DFT results

With HLE16, we obtain for Ga$_{4}$C$_{3}$ (C2/m) a photon energy at which the absorption coefficient reaches 10 μm⁻¹ of 2.537 eV, a reflectivity at 589 nm of 31.78 %, an optical constant n at 589 nm of 3.576, an imaginary refractive index (589 nm) of 0.157, an optical constant n at 193 nm of 2.625 and an imaginary refractive index (193 nm) of 2.170.